{"formula": "orthorhombic Fe5Ni3", "sg": "Cmmm, #65", "case": "(110) facet, a half-occupied layer of FeNi termination above Fe", "xc": "DFT (r2SCAN)", "scalar surface stress ½ Tr f (positive if tensile) [N/m]": 1.2}
{"formula": "fluorite-type CuAl2", "case": "(100) facet, a half-occupied layer of Cu termination above 2 Al", "xc": "DFT (r2SCAN)", "scalar surface stress ½ Tr f (positive if tensile) [N/m]": 0.3}
{"formula": "monoclinic BaRh2Si9", "sg": "C2/c, #15", "case": "(010) facet, a half-occupied layer of Si termination above Ba", "xc": "DFT (r2SCAN)", "scalar surface stress ½ Tr f (positive if tensile) [N/m]": 1.2}
{"formula": "δ-Ni2Al3", "sg": "P-3m1", "case": "(01-11) surface, ending in Al over Ni", "xc": "DFT (r2SCAN)", "scalar surface stress ½ Tr f (positive if tensile) [N/m]": 1.0}
{"formula": "Zr2NiPdCu2In2", "sg": "P-4m2", "case": "(001) surface, ending in half a plane of PdCu over ZrIn", "xc": "DFT (r2SCAN)", "scalar surface stress ½ Tr f (positive if tensile) [N/m]": 2.0}
{"formula": "tetragonal SmRhSi3", "sg": "I4mm, #107", "case": "(100) facet, SmRhSi3 termination above SmRhSi3", "xc": "DFT (r2SCAN)", "scalar surface stress ½ Tr f (positive if tensile) [N/m]": 2.3}
{"formula": "monoclinic PbTiO3", "sg": "P2/c, #13", "case": "(100) facet, a half-occupied layer of Pb termination above O", "xc": "DFT (r2SCAN)", "scalar surface stress ½ Tr f (positive if tensile) [N/m]": 0.0}
{"formula": "orthorhombic Ru4Si3", "sg": "Pnma, #62", "case": "(017) facet, Ru4Si3 termination above Ru4Si3", "xc": "DFT (r2SCAN)", "scalar surface stress ½ Tr f (positive if tensile) [N/m]": 4.3}
{"formula": "HfTaC2", "sg": "P4/mmm", "case": "(110) surface, ending in HfTaC2 over HfTaC2", "xc": "DFT (r2SCAN)", "scalar surface stress ½ Tr f (positive if tensile) [N/m]": 3.8}
{"formula": "orthorhombic LaYSe3", "sg": "Pnma, #62", "case": "(001) facet, Y termination above Se", "xc": "r2SCAN+rVV10", "scalar surface stress ½ Tr f (positive if tensile) [N/m]": 0.2}
{"formula": "Lu2In", "sg": "P63/mmc", "case": "(10-10) surface, ending in half a plane of Lu over LuIn", "xc": "DFT (r2SCAN)", "scalar surface stress ½ Tr f (positive if tensile) [N/m]": 0.7}
{"formula": "AuSnIrS3", "sg": "Cmcm", "case": "(010) surface, ending in Au over Sn", "xc": "DFT (r2SCAN)", "scalar surface stress ½ Tr f (positive if tensile) [N/m]": -2.2}